Within r2SCAN+rVV10, amorphous Ge21Se79 (remark: a learned potential made the glass) is found to have a c_v (harmonic, 100 K) of 0.219 J g⁻¹ K⁻¹, a c_v (harmonic, 150 K) of 0.262 J g⁻¹ K⁻¹, a c_v (harmonic, 200 K) of 0.284 J g⁻¹ K⁻¹, a c_v (harmonic, 250 K) of 0.296 J g⁻¹ K⁻¹, a c_v (harmonic, 300 K) of 0.303 J g⁻¹ K⁻¹ and a c_v (harmonic, 400 K) of 0.311 J g⁻¹ K⁻¹.

amorphous Hf74Ti15Sc11 oxide was studied in r2SCAN+rVV10 (remark: a learned potential made the glass), where its c_v (harmonic, 100 K) equals 0.126 J g⁻¹ K⁻¹, its c_v (harmonic, 150 K) equals 0.192 J g⁻¹ K⁻¹, its c_v (harmonic, 200 K) equals 0.245 J g⁻¹ K⁻¹, its c_v (harmonic, 250 K) equals 0.285 J g⁻¹ K⁻¹, its c_v (harmonic, 300 K) equals 0.314 J g⁻¹ K⁻¹ and its c_v (harmonic, 400 K) equals 0.352 J g⁻¹ K⁻¹.

Within r2SCAN+rVV10, amorphous B0.6C0.4 (1.830 g/cm3) (remark: a learned potential made the glass) is found to have a c_v (harmonic, 500 K) of 1.58 J g⁻¹ K⁻¹ and a c_v (harmonic, 600 K) of 1.73 J g⁻¹ K⁻¹.

Within r2SCAN+rVV10, amorphous C0.46N0.3Si0.16B0.08 (2.898 g/cm3) (remark: a learned potential made the glass; the alloy has partly unmixed) is found to have a c_v (harmonic, 500 K) of 1.11 J g⁻¹ K⁻¹ and a c_v (harmonic, 600 K) of 1.23 J g⁻¹ K⁻¹.